Computed values

Compound & Space group & Case & Functional & Remark & Result & experiment \\
\hline
ordered Si$_{0.5}$Ge$_{0.5}$O$_2$ & P2$_1$, No. 4 & (100) face, 4.4 Å thick film & TPSS & - & conduction band minimum below the vacuum level 4.10 eV & - \\
Ti$_2$AgCu & P4mm, No. 99 & (110) face, 6.7 Å thick film & DFT-PBEsol & - & mean density of states in a window of roughly ±0.2 eV centred on E$_F$ 1.124 states/eV per atom & - \\
Sb4SeTe5 & P-1 & neutral Se-on-Te antisite (site 1 of 3), 30-atom cell & PBE0@PBE & doubtful & calculated widest band gap in the vicinity of the Fermi level 0.419 eV; calculated HOMO-LUMO energy gap ΔE$_{HL}$ 0.419 eV & - \\
Si$_4$GeC$_3$ & P$\bar{4}$3m, No. 215 & - & PET-MAD-S 1.6 (machine-learned potential) & - & v$_t$ (polycrystal) 5.964 km/s; elastic Debye temperature θ$_D$ 842.7 K & - \\
ordered Cd$_{0.5}$Zn$_{0.5}$Se$_{0.5}$Te$_{0.5}$ & P3m1, No. 156 & (11$\bar{2}$0) face, 8.5 Å thick film & PBE+D3(BJ) & - & ionisation energy 5.44 eV & - \\
Cd3SnS4 & Cmmm & - & DFT-PBEsol & - & lattice parameter a 7.721 angstrom; unit-cell edge length b 10.93 angstrom; cell length c 3.884 angstrom & - \\
NbW3Se8 & Pmm2 & P substituting for Se (site 1 of 4), 6.25% P & optB88-vdW & - & mean density of states in a window of roughly ±0.4 eV centred on E$_F$ 0.421 states/eV per atom & - \\
wurtzite AlP & - & (10$\bar{1}$0) face, 6.7 Å thick film & DFT-HSE06 & - & calculated band gap E$_g$ 2.59 eV & bulk AlP (F-43m): band gap 2.42 eV (298 K) \\